DFT results

Compound & Symmetry & Case & Theory & Remark & Result \\
\hline
Ni & Fm-3m & B migration by the interstitial mechanism, ferromagnetic & PBEsol + harmonic transition-state theory on rescaled RPBE geometries and vibrations & the same calculation in RPBE missed its lab check on diffusivities & log10 of the diffusion coefficient in m²/s at 100 °C -25.9; log10 of the diffusion coefficient in m²/s at 400 °C -16.9; log10 of the diffusion coefficient in m²/s at 800 °C -12.7; activation energy for diffusion from the Arrhenius slope at 400 °C 1.50 eV; log10 of the diffusion pre-exponential factor D$_{0}$ (m²/s) at 400 °C -5.6 \\
PtAl2 & Fm-3m & C migration by the interstitial mechanism, at rest C takes a site of Pt and pushes that atom out & r2SCAN + harmonic transition-state theory & not checked against measurements; the lowest interstitial has a host atom off its site, which may take a high barrier to reach; in the undisturbed crystal it would dissolve less, bind to vacancies more strongly and perhaps move faster & log10 of the diffusion coefficient in m²/s at 100 °C -28.0; log10 of the diffusion coefficient in m²/s at 400 °C -18.8; log10 of the diffusion coefficient in m²/s at 800 °C -14.5; activation energy for diffusion from the Arrhenius slope at 400 °C 1.53 eV; log10 of the diffusion pre-exponential factor D$_{0}$ (m²/s) at 400 °C -7.3 \\
V$_{2}$AlC & No. 194 & interstitial Cl diffusion, fast-diffusion direction, parallel to the (001) plane & RPBE + harmonic transition-state theory on rescaled r2SCAN geometries and vibrations & not checked against measurements; one saddle of the network is mostly a move of host atoms, with an assumed prefactor; most of the impurity would be trapped at vacancies, so a measured diffusivity would be lower & log10 of the diffusion coefficient in m²/s at 100 °C -28.9; log10 of the diffusion coefficient in m²/s at 400 °C -18.7; log10 of the diffusion coefficient in m²/s at 800 °C -14.0; activation energy for diffusion from the Arrhenius slope at 400 °C 1.68 eV; log10 of the diffusion pre-exponential factor D$_{0}$ (m²/s) at 400 °C -6.1 \\
Re & P63/mmc & F migration by the interstitial mechanism, in the slowest direction, within the (001) plane & RPBE + harmonic transition-state theory on rescaled r2SCAN geometries and vibrations & not checked against measurements; most of the impurity would be trapped at vacancies, so a measured diffusivity would be lower; reaching this path from the most stable site may cost more & log10 of the diffusion coefficient in m²/s at 100 °C -25.0; log10 of the diffusion coefficient in m²/s at 400 °C -16.6; log10 of the diffusion coefficient in m²/s at 800 °C -12.7; activation energy for diffusion from the Arrhenius slope at 400 °C 1.39 eV; log10 of the diffusion pre-exponential factor D$_{0}$ (m²/s) at 400 °C -6.2 \\
single C atom inserted into amorphous MoN & - & averaged over structural models, excluding tunneling & r2SCAN + harmonic transition-state theory & not checked against measurements; a most stable site has a host atom moved to another place, and a lower one may have been missed; the glass itself settled at a saddle, which makes this unsure; leaves out a cell with no converged saddle; for H in metallic glasses such barriers are mostly above the measured ones; a learned potential made the glass; may be off by several orders of magnitude & log₁₀ D (D in m²/s) at 25 °C -60.0; log₁₀ D (D in m²/s) at 100 °C -49.3; log₁₀ D (D in m²/s) at 400 °C -30.2 \\
Ni$_{2}$Al$_{3}$ & No. 164 & interstitial Br diffusion, kick-out configuration with Br in place of Ni at the energy minimum, transport in the fastest direction, lying within the (001) plane & r2SCAN + harmonic transition-state theory & not checked against measurements; the lowest interstitial has a host atom off its site, which may take a high barrier to reach; one saddle of the network is mostly a move of host atoms, with an assumed prefactor; most of the impurity would be trapped at vacancies, so a measured diffusivity would be lower; reaching this path from the most stable site may cost more & log10 of the diffusion coefficient in m²/s at 100 °C -21.1; log10 of the diffusion coefficient in m²/s at 400 °C -14.9; log10 of the diffusion coefficient in m²/s at 800 °C -12.1; activation energy for diffusion from the Arrhenius slope at 400 °C 1.03 eV; log10 of the diffusion pre-exponential factor D$_{0}$ (m²/s) at 400 °C -7.2 \\
WSi2 & I4/mmm & Cl migration by the interstitial mechanism, in the fastest direction, within the (001) plane & PBEsol + harmonic transition-state theory on rescaled r2SCAN geometries and vibrations & not checked against measurements; most of the impurity would be trapped at vacancies, so a measured diffusivity would be lower & log10 of the diffusion coefficient in m²/s at 100 °C -29.9; log10 of the diffusion coefficient in m²/s at 400 °C -19.4; log10 of the diffusion coefficient in m²/s at 800 °C -14.5; activation energy for diffusion from the Arrhenius slope at 400 °C 1.74 eV; log10 of the diffusion pre-exponential factor D$_{0}$ (m²/s) at 400 °C -6.4 \\
WC & No. 187 & interstitial Ar diffusion, ground state Ar on an C site with that C atom ejected, along the fastest direction, nearly isotropic & PBEsol + harmonic transition-state theory on rescaled r2SCAN geometries and vibrations & not checked against measurements; the small cell strains the interstitial, raising its energy; the small cell strains the saddle, raising its energy; most of the impurity would be trapped at vacancies, so a measured diffusivity would be lower & log10 of the diffusion coefficient in m²/s at 100 °C -48.4; log10 of the diffusion coefficient in m²/s at 400 °C -29.6; log10 of the diffusion coefficient in m²/s at 800 °C -21.0; activation energy for diffusion from the Arrhenius slope at 400 °C 3.11 eV; log10 of the diffusion pre-exponential factor D$_{0}$ (m²/s) at 400 °C -6.4 \\
Pd$_{2}$Si & No. 189 & interstitial C diffusion, in the direction of most rapid transport, [001] & PBEsol + harmonic transition-state theory on rescaled r2SCAN geometries and vibrations & not checked against measurements; one saddle of the network is mostly a move of host atoms, with an assumed prefactor; one hop wasn't confirmed by a DFT saddle, so a barrier may be higher & log10 of the diffusion coefficient in m²/s at 100 °C -24.1; log10 of the diffusion coefficient in m²/s at 400 °C -16.2; log10 of the diffusion coefficient in m²/s at 800 °C -12.5; activation energy for diffusion from the Arrhenius slope at 400 °C 1.31 eV; log10 of the diffusion pre-exponential factor D$_{0}$ (m²/s) at 400 °C -6.4 \\
Ta$_{2}$N & No. 162 & interstitial Ar diffusion, fast-diffusion direction, parallel to the (001) plane & r2SCAN + harmonic transition-state theory & not checked against measurements; the lowest interstitial has a host atom off its site, which may take a high barrier to reach; in the undisturbed crystal it would dissolve less, bind to vacancies more strongly and perhaps move faster; the small cell strains the saddle, raising its energy; most of the impurity would be trapped at vacancies, so a measured diffusivity would be lower & log10 of the diffusion coefficient in m²/s at 100 °C -20.6; log10 of the diffusion coefficient in m²/s at 400 °C -14.6; log10 of the diffusion coefficient in m²/s at 800 °C -11.8; activation energy for diffusion from the Arrhenius slope at 400 °C 0.99 eV; log10 of the diffusion pre-exponential factor D$_{0}$ (m²/s) at 400 °C -7.2 \\
Nb4N3 & I4/mmm & B migration by the interstitial mechanism, on the way B takes a site of N and pushes that atom out, in the slowest direction, along [001] & RPBE + harmonic transition-state theory on rescaled r2SCAN geometries and vibrations & not checked against measurements; a lower path may have been missed & log10 of the diffusion coefficient in m²/s at 100 °C -65.6; log10 of the diffusion coefficient in m²/s at 400 °C -38.4; log10 of the diffusion coefficient in m²/s at 800 °C -25.8; activation energy for diffusion from the Arrhenius slope at 400 °C 4.52 eV; log10 of the diffusion pre-exponential factor D$_{0}$ (m²/s) at 400 °C -4.6 \\
HfC & No. 225 & interstitial F diffusion, at the energy minimum F displaces one C atom and sits on its lattice site & RPBE + harmonic transition-state theory on rescaled r2SCAN geometries and vibrations & not checked against measurements; most of the impurity would be trapped at vacancies, so a measured diffusivity would be lower; reaching this path from the most stable site may cost more & log10 of the diffusion coefficient in m²/s at 100 °C -45.2; log10 of the diffusion coefficient in m²/s at 400 °C -28.5; log10 of the diffusion coefficient in m²/s at 800 °C -20.7; activation energy for diffusion from the Arrhenius slope at 400 °C 2.78 eV; log10 of the diffusion pre-exponential factor D$_{0}$ (m²/s) at 400 °C -7.7 \\
AuAl$_{2}$ & No. 225 & interstitial B diffusion, at the energy minimum B displaces one Au atom and sits on its lattice site & RPBE + harmonic transition-state theory on rescaled r2SCAN geometries and vibrations & not checked against measurements; the lowest interstitial has a host atom off its site, which may take a high barrier to reach; the barrier differs much at the rougher settings that chose the path; most of the impurity would be trapped at vacancies, so a measured diffusivity would be lower & log10 of the diffusion coefficient in m²/s at 100 °C -13.0; log10 of the diffusion coefficient in m²/s at 400 °C -9.9; log10 of the diffusion coefficient in m²/s at 800 °C -8.6; activation energy for diffusion from the Arrhenius slope at 400 °C 0.50 eV; log10 of the diffusion pre-exponential factor D$_{0}$ (m²/s) at 400 °C -6.2 \\
Co & No. 194 & interstitial C diffusion, FM, slowest diffusion direction, parallel to the [001] axis & RPBE + harmonic transition-state theory & this method missed its lab check on diffusivities & log10 of the diffusion coefficient in m²/s at 100 °C -27.4; log10 of the diffusion coefficient in m²/s at 400 °C -17.9; log10 of the diffusion coefficient in m²/s at 800 °C -13.5; activation energy for diffusion from the Arrhenius slope at 400 °C 1.59 eV; log10 of the diffusion pre-exponential factor D$_{0}$ (m²/s) at 400 °C -6.0 \\
ZrSi$_{2}$ & No. 63 & interstitial C diffusion, in the direction of most rapid transport, [001] & PBEsol + harmonic transition-state theory on rescaled r2SCAN geometries and vibrations & not checked against measurements; the barrier within one plane is at rougher settings; the barrier for three-dimensional diffusion is at rougher settings; one hop wasn't confirmed by a DFT saddle, so a barrier may be higher; most of the impurity would be trapped at vacancies, so a measured diffusivity would be lower & log10 of the diffusion coefficient in m²/s at 100 °C -21.5; log10 of the diffusion coefficient in m²/s at 400 °C -14.5; log10 of the diffusion coefficient in m²/s at 800 °C -11.3; activation energy for diffusion from the Arrhenius slope at 400 °C 1.15 eV; log10 of the diffusion pre-exponential factor D$_{0}$ (m²/s) at 400 °C -5.9 \\
single F atom inserted into amorphous Ta$_{4}$N & - & averaged over structural models, excluding tunneling & PBEsol + harmonic transition-state theory on rescaled r2SCAN geometries and vibrations & not checked against measurements; a most stable site has a host atom moved to another place, and a lower one may have been missed; for H in metallic glasses such barriers are mostly above the measured ones; a learned potential made the glass; may be off by several orders of magnitude & log₁₀ D (D in m²/s) at 25 °C -41.6; log₁₀ D (D in m²/s) at 100 °C -34.6; log₁₀ D (D in m²/s) at 400 °C -22.3 \\
single Cl atom inserted into amorphous Al$_{60}$Ti$_{40}$ & - & averaged over structural models, excluding tunneling & RPBE + harmonic transition-state theory on rescaled r2SCAN geometries and vibrations & not checked against measurements; a site's energy may be too low, if the glass itself settled; a most stable site has a host atom moved to another place, and a lower one may have been missed; the glass itself settled at a site, which makes this unsure; the chain of hops may not join up in DFT; mostly host atoms move at a saddle, so the prefactor is poor; for H in metallic glasses such barriers are mostly above the measured ones; a learned potential made the glass; may be off by several orders of magnitude & log₁₀ D (D in m²/s) at 25 °C -38.9; log₁₀ D (D in m²/s) at 100 °C -32.5; log₁₀ D (D in m²/s) at 400 °C -21.1 \\
W2C & P-31m & N migration by the interstitial mechanism, at rest N takes a site of C and pushes that atom out, in the slowest direction, along [001] & r2SCAN+rVV10 + harmonic transition-state theory on rescaled r2SCAN geometries and vibrations & not checked against measurements; the lowest interstitial has a host atom off its site, which may take a high barrier to reach; in the undisturbed crystal it would dissolve less, bind to vacancies more strongly and perhaps move faster; one saddle of the network is mostly a move of host atoms, with an assumed prefactor; most of the impurity would be trapped at vacancies, so a measured diffusivity would be lower; reaching this path from the most stable site may cost more & log10 of the diffusion coefficient in m²/s at 100 °C -34.6; log10 of the diffusion coefficient in m²/s at 400 °C -22.4; log10 of the diffusion coefficient in m²/s at 800 °C -16.7; activation energy for diffusion from the Arrhenius slope at 400 °C 2.03 eV; log10 of the diffusion pre-exponential factor D$_{0}$ (m²/s) at 400 °C -7.2 \\
Ti$_{2}$AlC & No. 194 & interstitial P diffusion, [001] direction, where diffusivity is lowest & r2SCAN+rVV10 + harmonic transition-state theory on rescaled r2SCAN geometries and vibrations & not checked against measurements; most of the impurity would be trapped at vacancies, so a measured diffusivity would be lower & log10 of the diffusion coefficient in m²/s at 100 °C -83.5; log10 of the diffusion coefficient in m²/s at 400 °C -48.9; log10 of the diffusion coefficient in m²/s at 800 °C -32.8; activation energy for diffusion from the Arrhenius slope at 400 °C 5.75 eV; log10 of the diffusion pre-exponential factor D$_{0}$ (m²/s) at 400 °C -5.8 \\